formula	symmetry	case	functional	remark	result
CdZn4S2Se3	R3m	ε_biax = -2.4% in the (0001) plane	PET-OMat-S (machine-learned potential)	-	strain energy 9.979 meV/atom; mean in-plane normal stress in the tension-positive convention -2.928 GPa
Hg2Zn3Se2STe2	P1	Cm ordering, 54% unlike pairs	r2SCAN	doubtful: it includes the strain energy of another functional's geometry	configurational energy relative to the ordered Cm structure containing 46% unlike pairs 0.892 meV/atom
Hf2Zr4MnSn2	Amm2	-	MACE-MPA-0 (machine-learned potential)	doubtful: it relaxed to a cell whose proportions differ from the given one's by over 8%	mean atomic volume 21.3 Å³/atom
Ba2TiRuO6	P4/mmm	P4/mmm ordering, 67% unlike pairs	r2SCAN	-	crystallographic density D_x 6.786 g cm⁻³; mean nearest-neighbour (NN) spacing 2.145 Å
EuMnAlIn2	P4/mmm	-	PBEsol	-	θ_D^el 241.3 K
IrCo2Cu2Al5	C2/m	-	TM	doubtful: it includes the strain energy of another functional's geometry	formation energy from the elements -0.37 eV/atom
Fe5Al	C2/m	spins ferromagnetic	TASK	-	magnetic moment 2.13 μB per atom
NiAg2Cu2Ir2	P1	P1 ordering, 68% unlike pairs	HSE06	doubtful: it includes the strain energy of another functional's geometry	configurational energy relative to the ordered Cm structure containing 82% unlike pairs -44.39 meV/atom